## amorphous Ga-Zn mixed oxide with a molar Ga-to-Zn ratio of 2:1, O atom (bonded to 3 Ga; 3.07 Å from the defect) at an O vacancy (charge +2; the missing O was bonded to 2 Ga and 1 Zn; nearest metals Zn at 2.6 Å, Zn at 3.0 Å, Ga at 3.1 Å, Ga at 3.2 Å and Ga at 3.6 Å)
DFT-r2SCAN results
remark: not checked against measurements; a learned potential made the glass; without the cell's charged background, about 0.2 eV higher per unit of positive charge; with the core hole its sign may differ
initial-state O 1s binding-energy shift (relative to its element's mean in the defect-free film): 0.82 eV
initial-state O 1s binding-energy shift (relative to the same atom without the defect): 0.44 eV

## amorphous In-Zn mixed oxide with a molar In-to-Zn ratio of 1:2, O atom (bonded to 3 In and 1 Zn; 3.06 Å from the defect) at two interstitial H from a split H2 (charge 0; as one H on metal and a hydroxyl; the metals nearest to either H are Zn at 1.6 Å, Zn at 2.4 Å, Zn at 2.4 Å, Zn at 2.5 Å and In at 2.6 Å)
DFT-r2SCAN results
remark: not checked against measurements; a learned potential made the glass; with the core hole its sign may differ
initial-state O 1s binding-energy shift (relative to its element's mean in the defect-free film): 0.02 eV
initial-state O 1s binding-energy shift (relative to the same atom without the defect): 0.03 eV

## amorphous Ga-Zn mixed oxide with a molar Ga-to-Zn ratio of 1:1, O atom (bonded to 2 Ga and 1 Zn; 3.23 Å from the defect) at an O vacancy holding one H (charge +1; as H on metal; the missing O was bonded to 3 Ga; nearest metals Ga at 1.9 Å, Ga at 2.4 Å, Ga at 2.8 Å, Zn at 2.9 Å and Zn at 3.4 Å)
DFT-r2SCAN results
remark: not checked against measurements; a learned potential made the glass; without the cell's charged background, about 0.2 eV higher per unit of positive charge; with the core hole its sign may differ
initial-state O 1s binding-energy shift (relative to its element's mean in the defect-free film): -0.59 eV
initial-state O 1s binding-energy shift (relative to the same atom without the defect): -0.06 eV

## amorphous In-Zn oxide (In:Zn = 5:1), O atom (bonded to 3 In; to 3 In and 1 Zn without the defect; 1.53 Å from the defect) at interstitial H (charge +1; as a hydroxyl; nearest metals Zn at 2.5 Å, Zn at 2.5 Å, In at 2.7 Å, In at 2.7 Å and In at 2.8 Å)
DFT-r2SCAN results
remark: not checked against measurements; a learned potential made the glass; without the cell's charged background, about 0.2 eV higher per unit of positive charge; with the core hole its sign may differ
initial-state O 1s binding-energy shift (relative to its element's mean in the defect-free film): -0.53 eV
initial-state O 1s binding-energy shift (relative to the same atom without the defect): -0.09 eV

## amorphous In-Ga-Zn oxide (In:Ga:Zn = 2:1:3), O atom (bonded to 4 Zn; 3.61 Å from the defect) at an O vacancy (charge +2; the missing O was bonded to 2 Ga and 1 Zn; nearest metals Ga at 1.4 Å, Zn at 2.2 Å, Ga at 2.5 Å, Zn at 2.7 Å and Zn at 2.8 Å)
DFT-r2SCAN results
remark: not checked against measurements; a learned potential made the glass; includes a lasting rearrangement of the glass; without the cell's charged background, about 0.2 eV higher per unit of positive charge; with the core hole its sign may differ
initial-state O 1s binding-energy shift (relative to its element's mean in the defect-free film): -0.07 eV
initial-state O 1s binding-energy shift (relative to the same atom without the defect): 0.24 eV

## amorphous In-Ga oxide (In:Ga = 1:2), O atom (bonded to 1 In and 2 Ga; 3.90 Å from the defect) at interstitial H (charge -1; as H on metal; nearest metals Ga at 1.7 Å, In at 1.9 Å, In at 2.4 Å, Ga at 2.9 Å and Ga at 3.4 Å)
DFT-r2SCAN results
remark: not checked against measurements; a learned potential made the glass; usually not the lowest form at this charge; without the cell's charged background, about 0.2 eV higher per unit of positive charge; with the core hole its sign may differ
initial-state O 1s binding-energy shift (relative to its element's mean in the defect-free film): -0.46 eV
initial-state O 1s binding-energy shift (relative to the same atom without the defect): -0.06 eV

## amorphous Ga-Zn mixed oxide with a molar Ga-to-Zn ratio of 1:2, O atom (bonded to 3 Ga; 2.99 Å from the defect) at an O vacancy holding one H (charge +1; as H on metal; the missing O was bonded to 1 Ga and 2 Zn; nearest metals Ga at 1.8 Å, Zn at 1.9 Å, Zn at 2.6 Å, Zn at 3.4 Å and Ga at 3.4 Å)
DFT-r2SCAN results
remark: not checked against measurements; a learned potential made the glass; without the cell's charged background, about 0.2 eV higher per unit of positive charge; with the core hole its sign may differ
initial-state O 1s binding-energy shift (relative to its element's mean in the defect-free film): 0.30 eV
initial-state O 1s binding-energy shift (relative to the same atom without the defect): 0.16 eV

## amorphous In-Ga mixed oxide with a molar In-to-Ga ratio of 1:5, O atom (bonded to 3 Ga; to 1 In and 2 Ga without the defect; 2.00 Å from the defect) at an O vacancy with one H 3.0 Å away (charge -1; as H on metal; the missing O was bonded to 3 Ga; the metals nearest to the vacant site are Ga at 1.4 Å, Ga at 1.7 Å, Ga at 2.2 Å, Ga at 3.5 Å and Ga at 3.5 Å)
DFT-r2SCAN results
remark: not checked against measurements; a learned potential made the glass; metals trap two of the electrons, and in HSE06 such forms are almost never as stable as charge +1; includes a lasting rearrangement of the glass; without the cell's charged background, about 0.2 eV higher per unit of positive charge; with the core hole its sign may differ
initial-state O 1s binding-energy shift (relative to its element's mean in the defect-free film): 0.04 eV
initial-state O 1s binding-energy shift (relative to the same atom without the defect): 0.70 eV

## non-crystalline In–Ga–Zn oxide with [In]:[Ga]:[Zn] = 3:2:1, O atom (bonded to 2 Ga and 1 Zn; 2.64 Å from the defect) at an O vacancy holding one H (charge -1; as H on metal; the missing O was bonded to 1 In, 1 Ga and 2 Zn; nearest metals Ga at 1.8 Å, Zn at 1.8 Å, In at 2.4 Å, Zn at 2.4 Å and Ga at 2.6 Å)
DFT-r2SCAN results
remark: not checked against measurements; a learned potential made the glass; it may ionize in a larger cell; metals trap two of the electrons, and in HSE06 such forms are almost never as stable as charge +1; without the cell's charged background, about 0.2 eV higher per unit of positive charge; with the core hole its sign may differ
initial-state O 1s binding-energy shift (relative to its element's mean in the defect-free film): -0.26 eV
initial-state O 1s binding-energy shift (relative to the same atom without the defect): -0.32 eV

## non-crystalline In–Ga–Zn oxide with [In]:[Ga]:[Zn] = 2:3:1, O atom (bonded to 1 Ga and 3 Zn; 3.12 Å from the defect) at an O vacancy holding one H (charge +1; as H on metal; the missing O was bonded to 2 Ga and 1 Zn; nearest metals Ga at 1.7 Å, Ga at 1.7 Å, Zn at 2.6 Å, Ga at 3.5 Å and Zn at 3.5 Å)
DFT-r2SCAN results
remark: not checked against measurements; a learned potential made the glass; includes a lasting rearrangement of the glass; without the cell's charged background, about 0.2 eV higher per unit of positive charge; with the core hole its sign may differ
initial-state O 1s binding-energy shift (relative to its element's mean in the defect-free film): 0.59 eV
initial-state O 1s binding-energy shift (relative to the same atom without the defect): -0.01 eV

## amorphous InGaZnO4 with a low mass density of 5.24 g cm⁻³, O atom (bonded to 4 In; 3.55 Å from the defect) at an O vacancy with one H 4.2 Å away (charge -1; as H on metal; the missing O was bonded to 2 In and 1 Zn; the metals nearest to the vacant site are In at 1.6 Å, In at 1.8 Å, Zn at 2.2 Å, Zn at 2.6 Å and In at 3.4 Å)
DFT-r2SCAN results
remark: not checked against measurements; a learned potential made the glass; metals trap two of the electrons, and in HSE06 such forms are almost never as stable as charge +1; without the cell's charged background, about 0.2 eV higher per unit of positive charge; with the core hole its sign may differ
initial-state O 1s binding-energy shift (relative to its element's mean in the defect-free film): 0.32 eV
initial-state O 1s binding-energy shift (relative to the same atom without the defect): 0.08 eV

## amorphous Ga-Zn mixed oxide with a molar Ga-to-Zn ratio of 5:1, O atom (bonded to 3 Ga; 3.15 Å from the defect) at an O vacancy (charge +2; the missing O was bonded to 3 Ga; nearest metals Ga at 2.1 Å, Ga at 2.6 Å, Ga at 2.7 Å, Ga at 2.9 Å and Ga at 3.8 Å)
DFT-r2SCAN results
remark: not checked against measurements; a learned potential made the glass; includes a lasting rearrangement of the glass; without the cell's charged background, about 0.2 eV higher per unit of positive charge; with the core hole its sign may differ
initial-state O 1s binding-energy shift (relative to its element's mean in the defect-free film): 0.18 eV
initial-state O 1s binding-energy shift (relative to the same atom without the defect): 0.40 eV

## amorphous In-Ga mixed oxide with a molar In-to-Ga ratio of 1:1, O atom (neighbours Ga at 1.88 Å (which has 4 O), In at 2.05 Å (4 O), In at 2.13 Å (5 O)), pristine structure from quench run 7
DFT-r2SCAN results
remark: not checked against measurements; a learned potential made the glass
initial-state O 1s binding-energy shift (relative to its element's mean in the defect-free film): 0.53 eV

## non-crystalline In–Ga–Zn oxide with [In]:[Ga]:[Zn] = 3:1:1, O atom (bonded to 1 In, 1 Ga and 1 Zn; 3.21 Å from the defect) at interstitial H (charge -1; as a hydroxyl; nearest metals In at 2.3 Å, Zn at 2.3 Å, Zn at 2.6 Å, In at 2.7 Å and In at 2.8 Å)
DFT-r2SCAN results
remark: not checked against measurements; a learned potential made the glass; it may ionize in a larger cell; metals trap two of the electrons, and in HSE06 such forms are almost never as stable as charge +1; without the cell's charged background, about 0.2 eV higher per unit of positive charge; with the core hole its sign may differ
initial-state O 1s binding-energy shift (relative to its element's mean in the defect-free film): 0.09 eV
initial-state O 1s binding-energy shift (relative to the same atom without the defect): -0.14 eV

## amorphous In-Ga-Zn oxide (In:Ga:Zn = 1:4:1), O atom (bonded to 1 In and 2 Ga; 2.80 Å from the defect) at an O vacancy holding two H (charge 0; as two H on metals; the missing O was bonded to 1 In, 1 Ga and 1 Zn; nearest metals Ga at 1.7 Å, Zn at 2.1 Å, In at 2.3 Å, Ga at 3.3 Å and Ga at 3.7 Å)
DFT-r2SCAN results
remark: not checked against measurements; a learned potential made the glass; with the core hole its sign may differ
initial-state O 1s binding-energy shift (relative to its element's mean in the defect-free film): -0.13 eV
initial-state O 1s binding-energy shift (relative to the same atom without the defect): 0.04 eV